DFT results

ordered Mg0.5Zn0.5Se (P3m1) (+0.8% biaxial strain in the (0001) plane) was studied in PET-OMAD-S+D3(BJ) (machine-learned potential), where its V/N equals 23.7 Å3/atom.
Within PET-OMAD-S (machine-learned potential), Rb2ClBr (P4/mmm) is found to have a V/N of 31.6 Å3/atom.
PbSi5Ge6 (P3m1) (+3% uniaxial strain along [0001]) was studied in PET-OMAD-S (machine-learned potential), where its V/N equals 23.0 Å3/atom.
Within GGA-PBEsol, In2ScLaO6 (R32) is found to have a V/N of 13.2 Å3/atom.
SnHfO4 (I4_1/amd) was studied in GGA-PBEsol, where its V/N equals 12.8 Å3/atom.
Zr2AlKO6 (Amm2) (started as Amm2) was studied in MACE-MPA-0 (machine-learned potential), where its V/N equals 19.0 Å3/atom.
FeTl2NaF6 (Fm-3m) was studied in PBE+U, where its V/N equals 16.1 Å3/atom.
ordered Ta0.5Nb0.5N (P-6m2) (+3% biaxial strain in the (0001) plane) was studied in PET-MAD-S 1.6 (machine-learned potential), where its V/N equals 11.2 Å3/atom.